- CaCu2GaGe in Imm2: DFT (r2SCAN) σ_abs/V for a small spherical nanoparticle in water at λ = 400–700 nm 16 μm²/μm³, σ_abs/V for a small spherical nanoparticle in water at λ = 700–1350 nm 7.4 μm²/μm³
- La2CoAl8 in P4/mmm: DFT (r2SCAN) σ_abs/V for a small spherical nanoparticle in water at λ = 400–700 nm 11 μm²/μm³, σ_abs/V for a small spherical nanoparticle in water at λ = 700–1350 nm 4.0 μm²/μm³
- Sc2Mg2Zn15 in R-3m: DFT (r2SCAN) σ_abs/V for a small spherical nanoparticle in water at λ = 400–700 nm 9.1 μm²/μm³, σ_abs/V for a small spherical nanoparticle in water at λ = 700–1350 nm 4.4 μm²/μm³
- La4Cu3Sb8 in I-42m: r2SCAN+rVV10 σ_abs/V for a small spherical nanoparticle in water at λ = 400–700 nm 14 μm²/μm³, σ_abs/V for a small spherical nanoparticle in water at λ = 700–1350 nm 8.0 μm²/μm³